Calculated properties

* clean (2×2)-reconstructed InN(0001) with indium adatoms, neutral Ca atom on In's site, cell cross-section 1.30 nm² parallel to the surface: r2SCAN+rVV10 (remark: includes a rearrangement of the surface; the polar slab has an unscreened field; the reference's carrier lies at the surface, so it depends on that one's depth) Bader charge of the Ca atom (in an adatom's place) 1.23 e, Bader charge of the Ca atom (in the top atomic layer (a site that bears an adatom)) 1.49 e, Bader charge of the Ca atom (in the top atomic layer (a threefold site)) 1.50 e, QTAIM charge of the Ca atom in the third atomic layer 1.47 e
* BN (F-43m), Ca on B's site: r2SCAN Q_Bader(Ca), q = -1 1.28 e